First-principles data

With r2SCAN-D4//ωB97X-D3(BJ), we obtain for the gas-phase electron-impact dissociative ionization CH<sub>2</sub>ClI + e⁻ → Cl⁺ + CH<sub>2</sub>I + 2e⁻ a thermochemical threshold energy at 0 K of 16.23 eV. Calculations on ion-pair production in the gas phase (e + MoOF<sub>3</sub> → MoOF<sub>2</sub>⁺ + F⁻ + e) with CCSD(T)//ωB97X-D3(BJ) (remark: not checked against measurements; some of this molecule's thresholds have a large triples correction) yield a thermochemical threshold energy at 0 K of 10.80 eV. Calculations on ion-pair production in the gas phase (e + SbH<sub>2</sub>I → SbH<sub>2</sub>⁺ + I⁻ + e) with r2SCAN-D4//ωB97X-D3(BJ) (remark: not checked against measurements) yield a thermochemical threshold energy at 0 K of 7.96 eV. Calculations on the gas-phase dissociative electron attachment e⁻ + i-C3F7OCH3 → i-C3F7 + OCH3⁻ (parent molecule: heptafluoroisopropyl methyl ether) with ωB97M-V//ωB97X-D3(BJ) (remark: not checked against measurements) yield a thermochemical threshold energy at 0 K of 2.43 eV. Calculations on the gas-phase dissociative ionization e⁻ + MgEtCl → MgCl⁺ + C2H5 + 2 e⁻ with PBE0-D3(BJ)//ωB97X-D3(BJ) (remark: not checked against measurements) yield a thermochemical threshold energy at 0 K of 10.07 eV. Calculations on ion-pair production in the gas phase (e + GaFI → GaF⁺ + I⁻ + e) with PBE0-D3(BJ)//ωB97X-D3(BJ) (remark: not checked against measurements) yield a thermochemical threshold energy at 0 K of 8.41 eV. With PBE0-D3(BJ)//ωB97X-D3(BJ), we obtain for the dissociative attachment of a free electron to MoOF (gas phase, products MoF⁻ and O) (remark: not checked against measurements; a ground state's spin is unsure) a thermochemical threshold energy at 0 K of 5.58 eV. Calculations on the gas-phase ion-pair formation e⁻ + NHtBu → tBu⁺ + NH⁻ + e⁻ (parent molecule: tert-butylaminyl radical) with PBE0-D3(BJ)//ωB97X-D3(BJ) (remark: not checked against measurements) yield a thermochemical threshold energy at 0 K of 9.71 eV. Calculations on the gas-phase dissociative ionization e⁻ + Te(NMe2)2 → Te(NMe2) + NMe2⁺ + 2 e⁻ with CCSD(T)//ωB97X-D3(BJ) (remark: not checked against measurements; a ground state's spin is unsure; the ion is taken intact, though it has a lower isomer) yield a thermochemical threshold energy at 0 K of 10.79 eV. With r2SCAN-D4//ωB97X-D3(BJ), we obtain for the gas-phase electron-impact dissociative ionization HfO<sub>2</sub> + e⁻ → O⁺ + HfO + 2e⁻ (remark: not checked against measurements) a thermochemical threshold energy at 0 K of 19.70 eV. Calculations on the gas-phase ion-pair formation e⁻ + MgO → Mg⁺ + O⁻ + e⁻ with ωB97M-V//ωB97X-D3(BJ) (remark: not checked against measurements; spin-contaminated) yield a thermochemical threshold energy at 0 K of 8.32 eV. Calculations on ion-pair production in the gas phase (e + FeI<sub>2</sub>(CO) → FeI(CO)⁺ + I⁻ + e) with ωB97M-V//ωB97X-D3(BJ) (remark: not checked against measurements) yield a thermochemical threshold energy at 0 K of 7.33 eV.